Task: estimate the ωB97M-V//ωB97X-D3(BJ) result for the gas-phase ion-pair formation e⁻ + GaCl2(NH2) → GaCl2⁺ + NH2⁻ + e⁻ (remark: not checked against measurements).
Answer: thermochemical threshold energy at 0 K 11.13 eV

Task: estimate the r²SCAN-D4//ωB97X-D3(BJ) result for the gas-phase dissociative ionization e⁻ + GaH3(PMe3) → GaH3 + PMe3⁺ + 2 e⁻ (remark: not checked against measurements).
Answer: thermochemical threshold energy at 0 K 8.65 eV